TiNi2Al in Fm-3m by DFT-LDA → density of states within about 0.2 eV of the Fermi level 0.862 states/eV per atom, mean Fermi velocity 3.069 10⁵ m/s